First-principles data

Sr$_3$Ca$_2$Au$_2$ [C2/m] by r2SCAN meta-GGA => states at Fermi level 0.73 per eV per atom, unenhanced Sommerfeld coefficient 12.04 mJ/(mol K²)
Tl$_2$AgU$_2$S$_6$ [C2/m] by r²SCAN+rVV10 => states at Fermi level 0.12 per eV per atom, unenhanced Sommerfeld coefficient 3.2 mJ/(mol K²)
La4P2Se [R-3m] by r²SCAN+rVV10 => states at Fermi level 0.44 per eV per atom, unenhanced Sommerfeld coefficient 7.28 mJ/(mol K²)
Sr$_6$Mg$_{23}$ [Fm-3m] by r2SCAN meta-GGA => states at Fermi level 0.55 per eV per atom, unenhanced Sommerfeld coefficient 37.1 mJ/(mol K²)